First-principles data

Calculations on SnGe2O6 (P4_2/mnm) with DFT (r2SCAN) yield a calculated VBM–CBM gap of 2.05 eV.
With r2SCAN+U+rVV10, we obtain for Rb2WOF6 (Cm) a formation enthalpy of -2.92 eV atom⁻¹.
Calculations on corundum-type In2O3 (R-3c) with hybrid DFT (HSE06) yield a calculated VBM–CBM gap of 2.74 eV. Measurements on it find an optical gap of 3.7 eV (corundum (α)).
With DFT (r2SCAN), we obtain for Sc6Sb2TeI6 (P-3m1) a shear modulus G of 11 GPa and a Young's modulus of 28 GPa.